Compound & System & Theory & Remark & Log10 of the desorption rate constant in s⁻¹ (200 °C) & Log10 of the desorption rate constant in s⁻¹ (300 °C) & Log10 of the desorption rate constant in s⁻¹ (400 °C) \\
\hline
AlH3 adsorbed on Cu(111) & - & detailed balance with unit sticking on optB88-vdW//rev-vdW-DF2 & the same calculation in rev-vdW-DF2 missed its lab check on binding energies; some starts fell apart, so it may be short-lived & -1.0 & 1.9 & 4.0 \\
SiH2Cl2 adsorbed on Si-terminated NiSi2(111) & - & detailed balance with unit sticking on optB88-vdW//rev-vdW-DF2 & the same calculation in rev-vdW-DF2 missed its lab check on binding energies & 11.5 & 12.1 & 12.5 \\
HN(CH3)2* on Si-terminated HfSi(210) (cell axes b < c < a) & - & detailed balance with unit sticking on optB88-vdW//rev-vdW-DF2 & the same calculation in rev-vdW-DF2 missed its lab check on binding energies & 0.8 & 3.6 & 5.4 \\
Mo(110) with adsorbed MoO2F2 & - & detailed balance with unit sticking on rev-vdW-DF2 & this method missed its lab check on binding energies & -24.8 & -17.4 & -12.2 \\
HCl/MoSi2(110) (tetragonal phase, Mo/Si-terminated) & - & detailed balance with unit sticking on rev-vdW-DF2 & this method missed its lab check on binding energies; some starts fell apart, so it may be short-lived & 9.6 & 10.4 & 10.9 \\
cyclic CH2CH2CH2CH2CH2 adsorbed on the Ni(111) surface & - & detailed balance with unit sticking on optB88-vdW//rev-vdW-DF2 & the same calculation in rev-vdW-DF2 missed its lab check on binding energies & 9.3 & 10.4 & 11.1 \\
CH3Cl adsorbed on Ni/Si-terminated NiSi(010) (axes b < a < c) & - & detailed balance with unit sticking on optB88-vdW//rev-vdW-DF2 & the same calculation in rev-vdW-DF2 missed its lab check on binding energies & 11.1 & 11.7 & 12.0 \\
HCl adsorbed on Al/Ir-terminated IrAl(110) & - & detailed balance with unit sticking on r2SCAN+rVV10//rev-vdW-DF2 & the same calculation in rev-vdW-DF2 missed its lab check on binding energies & 11.3 & 11.7 & 12.0 \\
EtCpH on Ir(211) & EtCpH: 1-ethylcyclopentadiene & detailed balance with unit sticking on r2SCAN+rVV10//rev-vdW-DF2 & the same calculation in rev-vdW-DF2 missed its lab check on binding energies & -22.6 & -15.4 & -10.3 \\
CF3CHO adsorbed on Rh(111) & - & detailed balance with unit sticking on optB88-vdW//rev-vdW-DF2 & the same calculation in rev-vdW-DF2 missed its lab check on binding energies & 5.1 & 7.4 & 8.9 \\
Al(CH3CH(CH2)CH3)F2 adsorbate on CoAl(110) with mixed Al/Co termination & - & detailed balance with unit sticking on optB88-vdW//rev-vdW-DF2 & the same calculation in rev-vdW-DF2 missed its lab check on binding energies & -2.7 & 0.9 & 3.5 \\
AlH2Cl/NiAl(110) with mixed Al/Ni termination & - & detailed balance with unit sticking on r2SCAN+rVV10//rev-vdW-DF2 & the same calculation in rev-vdW-DF2 missed its lab check on binding energies & -7.7 & -3.4 & -0.5 \\
Al(C2H5)I2 adsorbed on Al-terminated Al3Ta(110) & - & detailed balance with unit sticking on rev-vdW-DF2 & this method missed its lab check on binding energies & -5.1 & -1.1 & 1.7 \\
SiO* on γ-TiAl(110) with Al termination & - & detailed balance with unit sticking on optB88-vdW//rev-vdW-DF2 & the same calculation in rev-vdW-DF2 missed its lab check on binding energies; some starts fell apart, so it may be short-lived & -14.9 & -9.4 & -5.6 \\
N2* on Si-terminated TiSi(210) (cell axes b < c < a) & - & detailed balance with unit sticking on RPBE//rev-vdW-DF2 & the same calculation in rev-vdW-DF2 missed its lab check on binding energies & 12.5 & 12.9 & 13.1 \\
CH3C(CH2)NH2 adsorbate on the aluminum-terminated (001) face of θ-CuAl2 & - & detailed balance with unit sticking on rev-vdW-DF2 & this method missed its lab check on binding energies & 0.0 & 3.3 & 5.6 \\
CH2CCHCCH adsorbed on Al-terminated RuAl(100) & - & detailed balance with unit sticking on r2SCAN+rVV10//rev-vdW-DF2 & the same calculation in rev-vdW-DF2 missed its lab check on binding energies & -14.3 & -8.3 & -4.1 \\
cyclic CH(CH2CH3)CH2CH2CH2CH2CH2 adsorbed on the Ru(0001) surface & - & detailed balance with unit sticking on optB88-vdW//rev-vdW-DF2 & the same calculation in rev-vdW-DF2 missed its lab check on binding energies & 5.5 & 7.5 & 8.8 \\
PF3 adsorbed on Si-terminated PtSi(011) (axes b < a < c) & - & detailed balance with unit sticking on rev-vdW-DF2 & this method missed its lab check on binding energies & 12.8 & 13.4 & 13.8 \\
Rh(C2H4)2Cp adsorbed on Al/Rh-terminated RhAl(110) & - & detailed balance with unit sticking on r2SCAN+rVV10//rev-vdW-DF2 & the same calculation in rev-vdW-DF2 missed its lab check on binding energies & 7.8 & 9.4 & 10.4 \\
atomic I adsorbed on Si-terminated C49-TiSi2(021) (axes a < c < b) & - & detailed balance with unit sticking on optB88-vdW//rev-vdW-DF2 & the same calculation in rev-vdW-DF2 missed its lab check on binding energies & -15.0 & -9.9 & -6.4 \\
SiCl2F2 adsorbed on Si-terminated IrSi(011) (axes b < a < c) & - & detailed balance with unit sticking on rev-vdW-DF2 & this method missed its lab check on binding energies & 12.7 & 13.1 & 13.5 \\
Co(0001) with adsorbed HF & - & detailed balance with unit sticking on r2SCAN+rVV10//rev-vdW-DF2 & the same calculation in rev-vdW-DF2 missed its lab check on binding energies & 11.5 & 11.7 & 11.9 \\
CH3 adsorbed on Si-terminated tetragonal WSi2(112) & - & detailed balance with unit sticking on RPBE//rev-vdW-DF2 & the same calculation in rev-vdW-DF2 missed its lab check on binding energies & -9.5 & -5.1 & -2.0 \\
W(110) with adsorbed AlHCl2 & - & detailed balance with unit sticking on r2SCAN+rVV10//rev-vdW-DF2 & the same calculation in rev-vdW-DF2 missed its lab check on binding energies & -18.3 & -12.2 & -8.0 \\
C2H6 on Al-terminated Al3Ti(110) & - & detailed balance with unit sticking on r2SCAN+rVV10//rev-vdW-DF2 & the same calculation in rev-vdW-DF2 missed its lab check on binding energies & 12.0 & 12.1 & 12.2 \\
SiCl3CH2CHCH2 on Si-terminated CoSi2(111) & - & detailed balance with unit sticking on r2SCAN+rVV10//rev-vdW-DF2 & the same calculation in rev-vdW-DF2 missed its lab check on binding energies & 10.4 & 11.9 & 12.9 \\
atomic I adsorbed on N/Ti-terminated TiN(100) & - & detailed balance with unit sticking on RPBE//rev-vdW-DF2 & the same calculation in rev-vdW-DF2 missed its lab check on binding energies & -13.0 & -8.3 & -5.0 \\
SiH2Cl2 on Ni-terminated δ-Ni2Si(100), axes b < a < c & - & detailed balance with unit sticking on r2SCAN+rVV10//rev-vdW-DF2 & the same calculation in rev-vdW-DF2 missed its lab check on binding energies & -5.9 & -2.0 & 0.7 \\
SiH3N(C(CH3)(NCH3))(CH3) adsorbed on Sc/Si-terminated ScSi(010) (axes c < a < b) & - & detailed balance with unit sticking on r2SCAN+rVV10//rev-vdW-DF2 & the same calculation in rev-vdW-DF2 missed its lab check on binding energies & -6.4 & -1.7 & 1.5 \\
SiF3I/RhSi(011) (MnP-type, Si-terminated, axes b < a < c) & - & detailed balance with unit sticking on r2SCAN+rVV10//rev-vdW-DF2 & the same calculation in rev-vdW-DF2 missed its lab check on binding energies & 11.3 & 12.0 & 12.5 \\
MoOCl3 on Si-terminated Mo5Si3(110) & - & detailed balance with unit sticking on rev-vdW-DF2 & this method missed its lab check on binding energies; a bond is so stretched that an adsorbate may be little more than its pieces & -16.0 & -9.8 & -5.5 \\